Formula  Space group  Case  Theory  Remark  Result
silicon(IV) oxide  P212121  beryllium-for-silicon substitution (site 2 of 2), Be doping level: 12.5%  WC  -  M_tot per cell 2 Bohr magnetons; highest spin moment of any atom 0.379 Bohr magnetons
scheelite-type calcium molybdenum oxide  -  lutetium-for-molybdenum substitution, Lu doping level: 12.5%  DFT-PBEsol  -  M_tot per cell 3 Bohr magnetons; highest spin moment of any atom 0.515 Bohr magnetons
Al6N5P  P31m  neutral nitrogen-site vacancy (site 2 of 2), supercell of 36 atoms  r2SCAN+D4  -  M_tot per cell 1 Bohr magnetons; highest spin moment of any atom 0.112 Bohr magnetons
PtBr2I2  P-1  neutral iodine-site vacancy (site 1 of 2), supercell of 30 atoms  DFT (LDA)  doubtful  M_tot per cell 0.497 Bohr magnetons; highest spin moment of any atom 0.119 Bohr magnetons
Sn3PtS4Se4  P3m1  neutral Pt vacancy, 48-atom cell  vdW-DF2  doubtful: the moment doesn't fit the electron count, so bands are partly filled on this k-mesh  M_tot per cell 1.022 Bohr magnetons; highest spin moment of any atom 0.091 Bohr magnetons
PH4I  P4/nmm  germanium-for-phosphorus substitution, sublattice concentration 1/8  rVV10  doubtful: the moment doesn't fit the electron count, so bands are partly filled on this k-mesh  M_tot per cell 0.853 Bohr magnetons; highest spin moment of any atom 0.068 Bohr magnetons
Na3AsSe3  R3c  Si substituting for As, 1 in 4  DFT-r2SCAN  -  M_tot per cell 0.999 Bohr magnetons; highest spin moment of any atom 0.213 Bohr magnetons
HfSc2MgO6  R3  niobium-for-hafnium substitution, sublattice concentration 1/4  DFT-r2SCAN  -  M_tot per cell 0.999 Bohr magnetons